First-principles data

compound, space group, case, functional, remark, result, experimental value
rhombohedral ordered ScTe0.5S0.5, No. 160, -, DFT-r2SCAN, -, E_f -1.7 eV per atom, -
orthorhombic IrSr2O3, No. 71, -, DFT-r2SCAN, -, crystallographic density Dx 7.59 g/cc; formation energy with respect to competing phases 97 meV per atom; cohesive energy 5.40 eV per atom; total DOS at the Fermi energy 0.25 per eV per atom, -
hexagonal Hg2La, No. 191, -, vdW-DF-cx, -, net magnetization 0.0 μB/atom, -
tetragonal CoKO2, No. 129, -, DFT-r2SCAN, -, crystallographic density Dx 3.81 g/cc; formation energy with respect to competing phases 12 meV per atom; cohesive energy 4.26 eV per atom, "density 3.65 g/cm³ (tetragonal, powder, directly measured, not X-ray density)"
Sc6O, P-31m, -, r²SCAN+rVV10, -, modulus of elasticity in shear 46 GPa; tensile modulus 114 GPa, -
orthorhombic Zr2ScN3 (105), No. 71, -, DFT-r2SCAN, -, electron work function 2.0 eV, -
orthorhombic PtMo5Ta6, No. 71, -, DFT-r2SCAN, -, mean atomic volume 17 A^3/atom, -
tetragonal ZnPrSbO, No. 129, "temperature: 300, mass of: Zn, mass: 140.0", "Boltzmann equation in r²SCAN+rVV10, with Zn's mass set to 140", -, "wave-like tunneling fraction of the lattice thermal conductivity at 300 K from the Boltzmann transport equation in r2SCAN with the mass of one element altered 3.45 %; four-phonon contribution to the total scattering rate of heat-carrying phonons at 300 K with one element's mass modified (BTE, r2SCAN) 12.7 %; mean free path above which phonons carry half of the heat at 300 K (Boltzmann transport equation, r²SCAN, altered mass for one element) 9.1 nm; lattice thermal conductivity along the a axis at 300 K from the Boltzmann transport equation in r2SCAN with the atomic mass of one element changed 3.90 W/m-K; κl,b (300 K, BTE, r2SCAN, mass substitution on one element) 3.90 W/m-K; lattice thermal conductivity along the c axis at 300 K (BTE, r2SCAN, one element's mass modified) 1.81 W/m-K", -
infinite-layer CuSrO2, No. 123, -, r²SCAN+U, -, net magnetization 0.0 μB/atom, -
orthorhombic PbTlLiO4, No. 74, -, DFT-HSE06, -, calculated Eg^dir 2.04 eV; calculated electronic band gap Eg with SOC included 2.03 eV; crystallographic density Dx 8.05 g/cc; formation energy with respect to competing phases 18 meV per atom, -
monoclinic Sb3Te2S2, No. 12, -, r²SCAN+rVV10, -, current spin polarisation (positive for majority spin) 0.00 %; root mean square Fermi velocity 8.01 10⁵ m/s; minimum plasma frequency over all directions 1.50 eV; ρλ product 30.3 10⁻¹⁶ Ω m²; (ρλ)_min (best transport axis) 16.3 10⁻¹⁶ Ω m²; product of bulk resistivity and mean free path along the least favourable axis 128.7 10⁻¹⁶ Ω m², -
orthorhombic ScBiSe3, No. 62, -, DFT-r2SCAN, -, electronic contribution to the dielectric constant from r2SCAN 9.82, -
orthorhombic indium tungstate (In2W3O12), No. 60, -, DFT-HSE06, without LO-TO splitting, ω_max(Γ) 1055 cm^-1, -
monoclinic MoTmO4F, No. 14, -, r²SCAN+rVV10, -, mean atomic volume 13 A^3/atom, -
rhombohedral ZnFe4, No. 166, -, DFT-r2SCAN, -, net magnetization 2.1 μB/atom, -
tetragonal GaZnPt2 (111), No. 123, -, r²SCAN+rVV10, -, surface energy 1.4 J/m², -
tetragonal Ti4N5, No. 87, -, linear response in PBEsol, -, EPC constant λ 0.59, -
hexagonal GaYO3, No. 185, -, HISS, -, calculated electronic band gap at the HISS level 5.63 eV; calculated Eg^dir − Eg (HISS) 0.08 eV, -
α-PbO2-type magnesium fluoride (010), -, -, DFT-r2SCAN, -, surface energy 0.9 J/m², -
trigonal diniobium nitride (Nb2N), No. 164, -, linear response in r²SCAN, -, EPC constant λ 0.56, -
monoclinic Pd5Li, No. 12, -, DFT-r2SCAN, -, mean atomic volume 15 A^3/atom, -
rhombohedral ordered Cd0.8Zn0.2S, No. 160, -, "G₀W₀@r²SCAN, with spin-orbit coupling where it matters, at 300 K", -, DOS mass of holes mdh from G0W0 quasiparticle bands 1.23 m₀, -
monoclinic InBiS3, No. 11, -, "strained cells' levels (r²SCAN, without spin-orbit coupling)", -, CBM deformation potential E_def 3.0 eV, -
MgCd, Pmma, -, DFT-r2SCAN, -, E_f -0.1 eV per atom, formation enthalpy -16.3 kJ/mol for MgCd (B19)
chalcopyrite-type CuPN2, -, -, "AMSET without the carriers' screening of phonons (r²SCAN's bands fitted to HSE06's, with spin-orbit coupling)", -, "relative contribution of polar optical phonons to hole scattering in the pure crystal at 600 K 94 %; ratio of the maximum p-type power factor along the best axis to the worst-axis power factor at the same carrier concentration (AMSET, 600 K) 1.6; maximum p-type power factor along the best axis at 600 K from AMSET 14.5 μW/(cm K²); hole conductivity σp from AMSET (10¹⁹ holes/cm³, 600 K) 3 S/cm; AMSET carrier mobility at a p-type doping level of 10¹⁹ cm⁻³ and T = 600 K 2 cm²/(V s)", -
hexagonal Rh6LaSi4, No. 187, -, "phonons alone in r²SCAN, at 300 K", -, conduction-electron mean free path at 300 K calculated with r2SCAN plus any correction for spin-orbit interaction 10.4 nm; resistivity due to electron-phonon scattering at 300 K 21.48 micro-ohm cm, -
hexagonal TaPbS2, No. 194, -, DFT-r2SCAN, -, net magnetization 0.0 μB/atom, -
Mg4Rh7As6, Im-3m, -, DFT-r2SCAN, -, net magnetization 0.0 μB/atom, -
BaGa2GeS6, P1, -, DFT-r2SCAN, -, mean atomic volume 24 A^3/atom, -
trigonal Ga2ZnLa3, No. 164, -, G₀W₀@r²SCAN, -, excited-electron lifetime at 2 eV from one-shot GW 9.6 fs; inelastic mean free path of electrons at 2 eV from one-shot GW 0.9 nm; inelastic mean free path of electrons at 5 eV from one-shot GW 0.4 nm; G0W0 quasiparticle lifetime of holes 2 eV below the Fermi level 2.6 fs; hot-hole inelastic mean free path λh at 2 eV from one-shot GW 1.11 nm, -
orthorhombic SnTi3O8, No. 65, -, DFT-r2SCAN, -, net magnetization 0.0 μB/atom, -
tetragonal vanadyl molybdate (VMoO5), No. 85, -, Boltzmann equation in r²SCAN+U+rVV10, without scattering by spins, "lattice thermal conductivity along the least conductive direction at 300 K (dispersion-corrected r2SCAN+U) 2.93 W/m-K; κL,max/κL,min (300 K, r2SCAN+U+vdW) 2.45; directionally averaged lattice thermal conductivity κ_lat at 300 K from r2SCAN+U with van der Waals corrections 5.75 W/m-K", -